With EAM (force field), we obtain for Fe₅Ni₃ (C222, #21) (remark: doubtful: it relaxed to a cell whose proportions differ from the given one's by over 8%) a lowest zone-centre optic mode frequency (negative when imaginary) of -85.42 1/cm.
Calculations on cubic Laves phase LaAl₂ (Fd3̄m, #227) with LDA yield a volume of 21.4 Å³ per atom.
With LAK, we obtain for Ga₂NP (Cm, #8) (+1.5% uniaxial strain along [001]) a calculated E_g (direct) of 0.372 eV.
With CHGNet 0.3.0 (machine-learned potential), we obtain for FeNiO₂ (C2/m, #12) (remark: doubtful: it relaxed to a cell whose proportions differ from the given one's by over 8%) a K_0 of 94 GPa.
With PBEsol, we obtain for Cs2TiF6 (P-3m1) (+1.5% biaxial strain in the (0001) plane) a static dielectric constant ε_0 of 9.3.
With PBEsol, we obtain for GaAlPAs (Pmm2) (-0.5% biaxial strain in the (001) plane) a longest P–X distance (X = first-shell neighbor) of 2.376 Å and an out-of-plane strain ε_⊥ for the (001) orientation of 0.481 %.
With PET-OMAD-S (machine-learned potential), we obtain for HfW₂N₃ (P3̄m1, #164) a Hill shear modulus of 122.3 GPa, an aggregate Young's modulus Y (VRH) of 329.2 GPa, a C11 of 505.6 GPa, a C12 of 247.4 GPa, a C13 of 308.2 GPa and a C33 of 453.3 GPa.
With LDA, we obtain for Mg3SeTe2 (P3m1) (+1% biaxial strain in the (0001) plane) a calculated E_g (direct) of 1.647 eV.